Calculated properties

Mn2VSe6 in C2/m / r2SCAN+rVV10 / single-axis rms displacement u_rms (Mn, 0 K) 0.044 Å / single-axis rms displacement u_rms (V, 0 K) 0.051 Å / single-axis rms displacement u_rms (Se, 0 K) 0.043 Å
NiMnCr2O6 in R3 / r2SCAN+U / average on-site harmonic force constant for nickel 208 N/m / average on-site harmonic force constant for manganese 455 N/m / average on-site harmonic force constant for chromium 365 N/m / average on-site harmonic force constant for oxygen 243 N/m
Al2BiAs in I-42d / r2SCAN and r2SCAN+rVV10 (remark: signs depend on the cell's orientation) / electro-optic coefficient r41 1.26 pm/V / electro-optic coefficient r63 1.13 pm/V
Ti3GeO7 in P21/m / r2SCAN+U / energy above the hull (EAH) 83 meV atom⁻¹ / crystal density 4.19 g cm⁻³
Y3MoO6 in R-3, at T = 600 K / r2SCAN+U / lattice thermal conductivity κL in the a direction 7.7 W/(m K) / κL,b 7.7 W/(m K) / lattice thermal conductivity along the c axis 6.4 W/(m K)
trirutile LiFe2F6 in P42nm / r2SCAN+U / phonon contribution to the Helmholtz free energy (T = 50 K) 53 meV atom⁻¹ / phonon contribution to the Helmholtz free energy (T = 100 K) 51 meV atom⁻¹ / phonon contribution to the Helmholtz free energy (T = 200 K) 41 meV atom⁻¹ / phonon contribution to the Helmholtz free energy (T = 298 K) 22 meV atom⁻¹ / phonon contribution to the Helmholtz free energy (T = 600 K) -76 meV atom⁻¹ / phonon contribution to the Helmholtz free energy (T = 1000 K) -262 meV atom⁻¹
rhombohedral cobalt hexafluorozirconate, at T = 300 K / r2SCAN+U / median free path of the heat carriers 6.2 nm / median heat-carrier speed 2.4 km s⁻¹ / median phonon scattering time for heat-carrying modes 2.5 ps
Bi3AsSe3 in P21/m / r2SCAN+rVV10 and r2SCAN / frequency of the most intense IR-active phonon 7 cm^-1 / absolute infrared intensity of the most intense band 2470 km/mol / total integrated IR intensity 7275 km/mol / frequency of the highest polar LO mode 181 cm^-1
Cd3(BO3)2 in Pnnm / r2SCAN meta-GGA / upper limit of the phonon spectrum 1353 cm^-1 / frequency of the highest longitudinal optical (LO) mode at the Γ point 1353 cm^-1 / mean phonon frequency 450 cm^-1 / Debye temp. (from avg. phonon frequency) 863 K / maximum phonon gap 227 cm^-1 / zero-point vibrational energy (ZPVE) 83.7 meV atom⁻¹
chalcopyrite magnesium germanium arsenide, holes in the valence band / PBEsol on HSE06 bands + SOC / carrier drift mobility (300 K) 560 cm²/(V s) / density-of-states-weighted mobility at 300 K 110 cm²/(V s) / diffusion coefficient D at 300 K 14 cm²/s / transport lifetime τtr at 300 K 110 fs / percent of resistivity from LA and TA phonons (rounded to the nearest 5%) 5 / 300 K effective mass for conductivity calculations 0.36 m_0
CoB4O7 in Cmcm / r2SCAN+U / average phonon frequency of the Co atoms 202 cm^-1 / average phonon frequency of the B atoms 840 cm^-1 / average phonon frequency of the O atoms 616 cm^-1
Ag2SiS3 in Cc / r2SCAN meta-GGA / energy above the hull (EAH) 14 meV atom⁻¹ / atomization energy per atom 3.67 eV atom⁻¹ / crystal density 4.44 g cm⁻³ [expt.: Ag2SiS3 (monoclinic, P21/c): density = 4.3988 g/cm³ (calculated from X-ray cell)]